We ran r2SCAN on AgPtMg2 [Fm-3m] and found that its C11 is 121 GPa, its C12 is 90.4 GPa and its C44 is 64.7 GPa. We ran r2SCAN on SnMgPr [I4/mmm] and found that its average volume per atom is 27.9 A^3/atom. We ran r2SCAN on Rh3FeTi4 [P4/mmm] and found that its calculated electronic band gap is 0.00 eV. We ran r2SCAN on PuAc3Rb4O8 [R-3m] and found that its formation energy per atom is -2.72 eV atom⁻¹. We ran r2SCAN on Ru2FeZrC [P4/mmm] and found that its mean imaginary part of the interband dielectric function from 800 to 2500 nm is 18. We ran r2SCAN on CePdZn [Pnma] and found that its cerium site moment is 0.98 μB. When C3H5NO [P21/c] is calculated with r2SCAN+rVV10, the hole mass along the b-axis is 13 mₑ, the m* of holes at 14° from the c-axis is 14 mₑ and the hole effective mass at 14° from the normal to the bc plane is 27 mₑ. We ran r2SCAN+rVV10 on C7H11N3O2S [P-1] and found that its C44 is 3.3 GPa, its C55 is 15.1 GPa, its C66 is 1.7 GPa, its C14 is -0.5 GPa, its C15 is 2.8 GPa and its C16 is -0.1 GPa. We ran r2SCAN on Ga2IrSc [P21/m] and found that its principal EFG component Vzz at the Sc site is -4.32 ×10²¹ V/m², its electric field gradient asymmetry η at the scandium nucleus is 0.75, its size of the Sc NMR quadrupolar coupling CQ is 23.0 MHz, its highest nuclear quadrupole resonance frequency of scandium is 4.62 MHz, its principal EFG component Vzz at the Ga site is 4.93 ×10²¹ V/m² and its electric field gradient asymmetry η at the gallium nucleus is 0.09. We ran r2SCAN+rVV10 on Bi5MgLa2 [Cmmm] and found that its calculated density is 9.30 g/cm³. When Ga2In2La3 [C2/m] is calculated with r2SCAN, the magnetisation μ0M is 0.026 T and the spin polarization P at the Fermi energy is 10 %. When PaBiK2O6 [Fm-3m] is calculated with r2SCAN shifted to the HSE06 gap, the threshold energy for direct absorption of 10 per micrometer is 3.71 eV, the absorption coefficient at 589 nm from direct transitions is 0.00 per μm and the photovoltaic efficiency limit of a 0.5 μm film from direct optical transitions is 1.2 %.